First-principles data

* hexagonal MnPt3(0001) surface (P63/mmc), 4.5 Å thick layer: GAM (remark: doubtful) spin polarization near the Fermi level -4.72 %
* cubic Ca3MgN (Pm-3m), Fe atom occupying a Mg lattice site (FeMg), substituted fraction x = 1/8: r2SCAN meta-GGA spin polarization near the Fermi level 2.35 %, cell spin magnetic moment 3.778 μB, highest spin magnetic moment among all atomic sites 3.660 μB
* monoclinic HfTi3VN5 (Cm), neutral Ti monovacancy (v_{Ti}) (site 3 of 3), 30-atom supercell: HSE06 hybrid DFT spin polarization near the Fermi level -31.07 %, highest spin magnetic moment among all atomic sites 1.720 μB
* ErPt2 (Fd-3m), Zr substituting for Er, 1 in 8: DFT (PBEsol) (remark: not the ground state) spin polarization near the Fermi level -68.67 %, highest spin magnetic moment among all atomic sites 2.525 μB
* hexagonal Ce2In(11-20) surface (P63/mmc), 5.4 Å thick layer: r2SCAN meta-GGA (remark: doubtful) spin polarization near the Fermi level 45.60 %
* tetragonal BaMn2PAs (I4mm), Ga atom occupying a Mn lattice site (GaMn), substituted fraction x = 1/10: r²SCAN+rVV10 spin polarization near the Fermi level -30.25 %, cell spin magnetic moment 40.7 μB, highest spin magnetic moment among all atomic sites 4.161 μB
* Co2Ni, (001)-oriented film, roughly 10 Å in thickness, a {100} face of the cubic parent, outermost cobalt substituted with iron: HSE06 hybrid DFT (remark: doubtful) spin polarization near the Fermi level -15.17 %
* Ir5CoAl4, (110) film, about 8 Å thick, with Ni for the outermost Co: HISS (remark: doubtful: the cells may be in different spin or electronic states, so their differences needn't come from the stated change) spin polarization near the Fermi level 10.83 %, highest spin magnetic moment among all atomic sites 2.366 μB
* full-Heusler FeCo2Ga(110) surface, 8.0 Å thick layer: HSE06 hybrid DFT (remark: doubtful) spin polarization near the Fermi level 22.40 %
* tetragonal NiCu3(110) surface (P4/mmm), 3.5 Å thick layer: mBEEF spin polarization near the Fermi level -43.93 %, highest spin magnetic moment among all atomic sites 0.795 μB
* hexagonal SmAgPb (P63mc): TM spin polarization near the Fermi level 82.12 %, highest spin magnetic moment among all atomic sites 5.368 μB
* Yb2MnSe4 (Fd-3m), neutral Mn-on-Yb antisite, 28-atom cell: DFT (PBEsol) spin polarization near the Fermi level 60.90 %, highest spin magnetic moment among all atomic sites 3.841 μB
* FePd8Ni2 (C2/m): r2SCAN meta-GGA spin polarization near the Fermi level -55.10 %, highest spin magnetic moment among all atomic sites 3.587 μB
* Mn2AlB2 MAB phase, Sn atom occupying an Al lattice site (SnAl), substituted fraction x = 1/5: MS-B86bl (remark: doubtful: the cells may be in different spin or electronic states, so their differences needn't come from the stated change) spin polarization near the Fermi level 22.98 %, cell spin magnetic moment 5.261 μB, highest spin magnetic moment among all atomic sites 0.747 μB
* tetragonal CrTaC2(110) surface (P4/mmm), 4.3 Å thick layer: v2-sregTM (remark: doubtful) spin polarization near the Fermi level 30.81 %, highest spin magnetic moment among all atomic sites 1.666 μB
* tetragonal IrRhCoAl3(110) surface (P4mm), 4.2 Å thick layer: DFT-LDA spin polarization near the Fermi level -42.81 %, highest spin magnetic moment among all atomic sites 0.810 μB
* orthorhombic Zr2CrN3(010) surface (Immm), 9.0 Å thick layer: DFT (PBEsol) (remark: doubtful) spin polarization near the Fermi level -53.00 %
* tetragonal BaMnRhP2 (I-4m2), neutral Ba monovacancy (VBa), 25-atom supercell: DFT (PBEsol) (remark: doubtful) spin polarization near the Fermi level -20.09 %, cell spin magnetic moment 1.77 μB, highest spin magnetic moment among all atomic sites 0.464 μB
* CsCuCoS2 (I-4m2), (100) surface, 3.8 Å film: DFT (PBEsol) (remark: doubtful) spin polarization near the Fermi level -37.47 %
* tetragonal Rh2CoSn(100) surface (I4/mmm), 4.0 Å thick layer: DFT (PBEsol) spin polarization near the Fermi level -50.25 %, highest spin magnetic moment among all atomic sites 1.853 μB
* trigonal Ba3Ti2InO9 (P-3m1): BLYP (remark: doubtful: the smearing may have much effect on the result) spin polarization near the Fermi level -3.17 %, highest spin magnetic moment among all atomic sites 0.029 μB
* orthorhombic CoPt2Ni(110) surface (Pmm2), 6.5 Å thick layer: DFT (PBEsol) (remark: doubtful) spin polarization near the Fermi level -69.86 %
* monoclinic VSnS2Se2 (Pm), atomically thin sheet, 2 monolayers: DFT-LDA (remark: doubtful) spin polarization near the Fermi level 52.08 %
* tetragonal CaNiO3(100) surface (I4/mcm), 10.1 Å thick layer: vdW-DF2 spin polarization near the Fermi level -42.86 %, highest spin magnetic moment among all atomic sites 0.300 μB
* LaNiO3 (R-3c), V substituting for Ni, 1 in 8: DFT (PBEsol) spin polarization near the Fermi level -8.01 %, cell spin magnetic moment 3.349 μB, highest spin magnetic moment among all atomic sites 0.774 μB
* orthorhombic FePtCu(100) surface (Imm2), 5.4 Å thick layer: HSE06 hybrid DFT (remark: doubtful) spin polarization near the Fermi level -21.11 %
* C15 YbRh2: DFT (PBEsol) spin polarization near the Fermi level -26.05 %, highest spin magnetic moment among all atomic sites 0.256 μB
* tetragonal Co2ZnGe (P4/mmm), Cu atom occupying a Co lattice site (CuCo), substituted fraction x = 1/16: BEEF-vdW spin polarization near the Fermi level 11.58 %, cell spin magnetic moment 4.707 μB, highest spin magnetic moment among all atomic sites 0.454 μB
* Y2RuCo, (110)-oriented film, approx. thickness 7 Å, Pt instead of the outermost Co: r2SCAN meta-GGA (remark: doubtful) spin polarization near the Fermi level -8.26 %
* tetragonal Sc4CoNi3(110) surface (P4/mmm), 11.0 Å thick layer: HSE06 hybrid DFT spin polarization near the Fermi level 33.62 %, highest spin magnetic moment among all atomic sites 1.608 μB
* cubic ScNbCo4 (F-43m), neutral Nb-on-Sc antisite (NbSc), 24-atom supercell: r2SCAN meta-GGA spin polarization near the Fermi level -11.82 %, cell spin magnetic moment 19.54 μB, highest spin magnetic moment among all atomic sites 1.515 μB
* EuCuSb (P63/mmc), neutral Sb interstitial, 24-atom cell: HSE06 hybrid DFT spin polarization near the Fermi level 34.66 %, cell spin magnetic moment 55.5 μB, highest spin magnetic moment among all atomic sites 6.941 μB